Simulation summary

## rhombohedral BiSb3Se3 in R-3m, No. 166, in the BiSb3Te3 lattice
optB88-vdW results
density of states within about 0.4 eV of the Fermi energy: 0.149 states/eV per atom

## orthorhombic Fe5Ni6Al in Immm, No. 71, -0.75% uniaxial deformation along [001]
HSE results
density of states within about 0.4 eV of the Fermi energy: 0.283 states/eV per atom
electron spin polarization in an energy window around E_F: -25.46 %
largest single-site spin moment (m_max): 3.341 μ_B

## orthorhombic Sr2Fe3O5 in Cmmm, No. 65, ↑↓↑↓ spin stacking of (001) planes
SOGGA11 results
density of states within about 0.4 eV of the Fermi energy: 0.738 states/eV per atom
largest single-site spin moment (m_max): 2.914 μ_B

## NbZr3Se6Te2 in P3m1
OFR2 results
density of states within about 0.4 eV of the Fermi energy: 0.503 states/eV per atom

## tetragonal La2CoIr3B4C2 in P42/nnm, No. 134
GGA-PBEsol results
density of states within about 0.4 eV of the Fermi energy: 0.544 states/eV per atom
total-energy difference E − E(ordered C222): 1.395 meV per atom

## tetragonal Y6Ir4AgAu in I4/mmm, No. 139
DFT-LDA results
density of states within about 0.4 eV of the Fermi energy: 0.576 states/eV per atom

## tetragonal IrCoNi4Al6 in I4mm, No. 107
HSEsol results
density of states within about 0.4 eV of the Fermi energy: 0.302 states/eV per atom

## cubic YSi3 in Pm-3m, No. 221
DFT-LDA results
density of states within about 0.4 eV of the Fermi energy: 0.422 states/eV per atom
Hill-averaged shear modulus G_H: 56.00 GPa
Young's modulus (Voigt–Reuss–Hill average): 140.7 GPa
single-crystal elastic constant C11: 146.4 GPa
single-crystal elastic constant C12: 70.15 GPa
single-crystal elastic constant C13: 71.13 GPa

## trigonal Ta4V6PbSi in P-3m1, No. 164, in the Ta4V6GeSi lattice
r²SCAN results
density of states within about 0.4 eV of the Fermi energy: 0.962 states/eV per atom

## orthorhombic MoWTl2O8 in Cmmm, No. 65
rMS-RPBEl results
density of states within about 0.4 eV of the Fermi energy: 0.296 states/eV per atom

## cubic ZrSi3 in Pm-3m, No. 221
GAM results
density of states within about 0.4 eV of the Fermi energy: 0.427 states/eV per atom

## tetragonal Rb2CrCl2Br2 in I4/mmm, No. 139, ISPIN = 1
GGA-PBEsol results
density of states within about 0.4 eV of the Fermi energy: 1.008 states/eV per atom

## Ni8AuPdSn2 in P3m1
DFT-LDA results
density of states within about 0.4 eV of the Fermi energy: 1.158 states/eV per atom

## monoclinic Fe2Co5Ni5 in C2/m, No. 12, ε_biax = +1% in the (010) plane, all other strains zero
HSE results
density of states within about 0.4 eV of the Fermi energy: 0.285 states/eV per atom
electron spin polarization in an energy window around E_F: -27.42 %
largest single-site spin moment (m_max): 3.354 μ_B

## Rb2MnFeC6N6 in Fm-3m, -0.5% uniaxial strain along [111]
GGA-PBEsol results
density of states within about 0.4 eV of the Fermi energy: 0.265 states/eV per atom
electron spin polarization in an energy window around E_F: -91.11 %
largest single-site spin moment (m_max): 0.801 μ_B
total energy per atom referenced to zero strain: 0.014 meV per atom
uniaxial stress (tension positive): -0.060 GPa

## trigonal Nb2Sn3SSe9 in P3m1, No. 156
DFT-LDA results
density of states within about 0.4 eV of the Fermi energy: 0.315 states/eV per atom